According to rev-vdW-DF2//r²SCAN+rVV10, the reaction SiC4H10* + SiC4H9* + H* → Si2C4H11* + C4H9* at a full inhibitor layer of butylsilane (bound by SiH3(nBu) → SiC4H10* + H2; 6.3 per nm²) on clean (0001) surface of ruthenium (1.57 nm² cell) (remark: r2SCAN+rVV10 missed its lab check on layers' densities and losses) has a reaction barrier of 2.33 eV.

According to r²SCAN+rVV10, the reaction Ru(C6H6)(chd) → Ru(chd)* + C6H6* (Ru(C6H6)(chd) = (benzene)(1,3-cyclohexadiene)ruthenium) on clean (111) surface of copper (0.88 nm² cell) (remark: this method missed its lab check on barriers; from a constrained structure, not a true saddle) has an activation barrier from the adsorbed state of 1.81 eV and a saddle-point energy relative to the isolated reactants of 0.86 eV.

At the rev-vdW-DF2//r²SCAN+rVV10 level, the reaction Ru(dmbd)(CO)3 → Ru(dmbd)(CO)2* + CO (Ru(dmbd)(CO)3 = tricarbonyl(2,3-dimethylbutadiene)ruthenium) on OH-terminated wurtzite ZnO(0001) with a bridging hydroxyl density of 5.6 nm⁻² (1.08 nm² cell) (remark: r2SCAN+rVV10 missed its lab check on barriers; a lower, reacted state exists; the polar slab has an unscreened field) shows an activation barrier from the adsorbed state of 1.33 eV.

According to ωB97M-V//r²SCAN+rVV10, the reaction Ru(dmpd)* + H2 → RuH* + Hdmpd on amorphous Ta2O5 with 4.7 OH/nm² after O-H* + Ru(dmpd)2 → O-Ru(dmpd)* + Hdmpd (1.27 nm² cell) (remark: not checked against measurements; one patch of a glass that a learned potential made; the precursor's own reaction is doubtful; the reference surface relaxed to a lower form; the saddle covers only part of the step; the slab has a lower form) has an activation barrier from the adsorbed state of 0.30 eV and a saddle-point energy relative to the isolated reactants of -0.19 eV.

According to HSE06-D3(BJ)//r²SCAN+rVV10, the reaction MoOCl4 → MoOCl3* + Cl* on amorphous SiO2 with 4.1 × 10¹⁴ F atoms/cm² (1.45 nm² cell) (remark: r2SCAN+rVV10 missed its lab check on barriers; one patch of a glass that a learned potential made; the slab has a lower form) has an activation barrier from the adsorbed state of 2.85 eV and a saddle-point energy relative to the isolated reactants of 1.97 eV.

According to rev-vdW-DF2//r²SCAN+rVV10, the reaction C4H10O3P* + H* → C4H10 + HO3P* at a full inhibitor layer of butylphosphonic acid (bound by BuPO3H2 + OH* → PC4H10O3* + H2O; 1.4 per nm²) on amorphous WO3 with an OH density of 4.1 nm⁻², as a model of native W oxide (1.46 nm² cell) (remark: r2SCAN+rVV10 missed its lab check on layers' densities and losses; a lower path may exist; one patch of a glass that a learned potential made) has a reaction barrier of 2.60 eV.

At the HSE06-D3(BJ)//r²SCAN+rVV10 level, the reaction [C4H9S]* + Ru(EtCp)2 → EtCp* + [C4H9S]Ru(EtCp) (Ru(EtCp)2 = bis(ethylcyclopentadienyl)ruthenium) at a full inhibitor layer of butanethiol (bound by BuSH + OH* → C4H9S* + H2O; 5.8 per nm²) on hexagonal La2O3(0001) surface with a hydroxyl density of 10.0 OH/nm² (1.20 nm² cell) (remark: not checked against measurements; crowded by its periodic images; from a constrained structure, not a true saddle; the slab has a lower form; the surface has many forms, and lower ones may exist) shows an activation barrier from the adsorbed state of 10.90 eV.

At the optB88-vdW//r²SCAN+rVV10 level, the reaction O-H* + HfCp(NMe2)3 → O-Hf(NMe2)3* + CpH (HfCp(NMe2)3 = (cyclopentadienyl)tris(dimethylamido)hafnium) on wz-CoO(0001) with 5.7 bridging OH nm⁻², as a model of the native oxide on cobalt (1.40 nm² cell) (remark: r2SCAN+rVV10 missed its lab check on barriers; a higher saddle may lie on the way; a lower path may exist; includes a rearrangement of the surface; this method nearly closes the oxide's gap) shows an activation barrier from the adsorbed state of 0.78 eV.

According to rev-vdW-DF2//r²SCAN+rVV10, the reaction O-H* + MoF6 → O-MoF5* + HF on hydroxylated rutile SnO2(110), with 4.7 terminal OH and 4.7 bridging OH per nm² (1.29 nm² cell) (remark: r2SCAN+rVV10 missed its lab check on barriers; a lower path may exist; a proton moves first, over the path's highest saddle; includes a surface proton's move; other bonds change too; sensitive to the slab's thickness) has an activation barrier from the adsorbed state of 0.24 eV.

At the rev-vdW-DF2//r²SCAN+rVV10 level, the reaction Ru(PhEt)(Et-chd·H)* + H2 → RuH(PhEt)(Et-chd·H)* + H* (with that H on an atom that held the fragment) on amorphous HfO2 (6.7 OH/nm²) after the reaction O-H* + Ru(PhEt)(Et-chd) → O-Ru(PhEt)(Et-chd·H)* (1.19 nm² cell) (remark: not checked against measurements; a lower path may exist; one patch of a glass that a learned potential made; the precursor's own reaction is doubtful) shows an activation barrier from the adsorbed state of 1.36 eV and a saddle-point energy relative to the isolated reactants of 1.21 eV.

At the HSE06-D3(BJ)//r²SCAN+rVV10 level, the reaction Ge-H* + MoO2Cl2 → Ge-Cl* + MoHO2Cl on dimerized (100) face of Si0.5Ge0.5 (2×1 reconstruction, every dimer atom singly H-terminated) (1.22 nm² cell) (remark: r2SCAN+rVV10 missed its lab check on barriers; one random arrangement of the alloy) shows an activation barrier from the adsorbed state of 0.86 eV and a saddle-point energy relative to the isolated reactants of 0.19 eV.

At the optB88-vdW//r²SCAN+rVV10 level, the reaction O-H* + Ru(EtCp)2 → O-Ru(EtCp)* + EtCpH (Ru(EtCp)2 = bis(ethylcyclopentadienyl)ruthenium) on model Ru native oxide: disordered RuO2 overlayer on Ru(0001), 3.8 OH per nm² (1.57 nm² cell) (remark: r2SCAN+rVV10 missed its lab check on barriers; a lower path may exist; its electronic state is in doubt; one patch of a glass that a learned potential made) shows an activation barrier from the adsorbed state of 1.40 eV and a saddle-point energy relative to the isolated reactants of 0.09 eV.